Computed values

formula & symmetry & theory & result \\
\hline
Al1 O5 Sc1 Sr2 & No. 36 & DFT-r2SCAN & shortest Al–O distance 1.74 angstrom; shortest Sc–O distance 1.97 angstrom; shortest Sr–O distance 2.51 angstrom \\
KBiCu2S3 & P-1 & DFT-r2SCAN & stiffness matrix element C45 0.8 GPa; stiffness matrix element C46 0.5 GPa; stiffness matrix element C56 -0.6 GPa \\
Bi2 Li4 Sr1 & No. 166 & r2SCAN shifted to the HSE06 gap & theoretical onset–gap separation (E_onset − E_gap) 0.52 eV; lowest photon energy with direct absorption coefficient α_dir ≥ 10 μm⁻¹ 2.23 eV; α at 589 nm (direct transitions only) 6.1 per μm; ideal solar conversion efficiency of a 0.5 micron thick PV cell without phonon-assisted absorption 19.7 % \\
C₂H₅ClCuO₄ & No. 14 & DFT-HSE06 & theoretical direct band gap 3.94 eV \\
Bi1 Ir1 Y1 & No. 216 & r2SCAN+rVV10 & real part of the dielectric function at 633 nm 11; imaginary part of the relative permittivity at 633 nm 10 \\
Ag1 Bi2 Mg5 Rh2 & No. 127 & DFT-r2SCAN & cell volume per atom 20.4 A^3/atom \\
Cl6 K1 Mo1 Tl1 & No. 163 & DFT-HSE06 & largest unsigned sphere-projected magnetic moment among molybdenum sites 1.39 Bohr magnetons \\
Nb6CrGa2 & P-62m & DFT-r2SCAN & unsigned quadrupole coupling constant (QCC) of Ga 27.7 MHz; highest-frequency Ga NQR line 13.8 MHz \\
Ge3 La2 Mg1 Ni4 & No. 115 & DFT-r2SCAN & Bader partial charge averaged over La sites 1.49 e; Bader partial charge averaged over Mg sites 1.48 e; Bader partial charge averaged over Ni sites -0.66 e; Bader partial charge averaged over Ge sites -0.60 e \\
Ag1 F6 Ir1 Li1 & No. 15 & DFT-r2SCAN & silver site moment 0.06 Bohr magnetons; iridium site moment 0.47 Bohr magnetons \\
Cd1 Ir2 O6 & No. 162 & DFT-r2SCAN & valence-band hole effective mass within the ab plane 1.7 m₀; hole eff. mass (c direction) 4.5 m₀ \\
ZrPdCuZn & F-43m & DFT-r2SCAN & real part of the dielectric function at 633 nm 0.28; imaginary part of the relative permittivity at 633 nm 8.3 \\
Cu2 Hf1 Se2 Te1 & No. 12 & DFT-r2SCAN & shortest Cu–Se distance 2.43 angstrom; shortest Hf–Se distance 2.54 angstrom; shortest Cu–Te distance 2.57 angstrom \\
Au2 Gd1 O16 S4 & No. 12 & r2SCAN shifted to the HSE06 gap & principal refractive index at 589 nm (12° from a) 1.71; RI at 589 nm (30° from the c axis) 2.02; nb(589 nm) 2.15 \\
Ru1 Sc1 Zn2 & No. 139 & DFT-r2SCAN & imaginary part of the interband dielectric function at 0.5 eV 7.7; imaginary part of the interband dielectric function at 0.75 eV 4.4; imaginary part of the interband dielectric function at 1 eV 4.0; imaginary part of the interband dielectric function at 1.25 eV 6.9; imaginary part of the interband dielectric function at 1.5 eV 13; imaginary part of the interband dielectric function at 2 eV 15 \\
H6 Ir1 Na3 & No. 62 & r2SCAN shifted to the HSE06 gap with spin–orbit coupling & long-wavelength index of refraction 1.80; electronic contribution to the dielectric constant 3.22; index of refraction at 589 nm 1.84; zero-frequency electronic birefringence Δn(0) 0.019; birefringence at 589 nm 0.023; νd 28 \\